DFT results

Si–Br bond-breaking reaction of SiH(SiH3)2–Br, a cluster model for Si following halogen-based etching, with OH⁻(aq), 3 extra explicit H2O, [etchant] = 1 M, direct route, no adduct by ωB97M-V/SMD//B3LYP-D4 (remark: this method missed its lab check; no saddle was found, so a constrained structure stands in for it) => electronic energy of the transition state relative to the separated reactants (Si-O forms, Si-Br breaks and H transfer) -24.4 kJ/mol
Si-Si scission by H2O(l) (Si model cluster: Si(SiH3)2(OH)-SiH3), no further explicit waters, etchant at 1 mol/L, direct path with no adduct by ωB97M-V/SMD//B3LYP-D4 (remark: this method missed its lab check) => electronic energy of the transition state relative to the separated reactants (Si-O forms, Si-Si breaks and H transfer) 115.2 kJ/mol, Eel(product complex) − Eel(separated reactants) -95.6 kJ mol⁻¹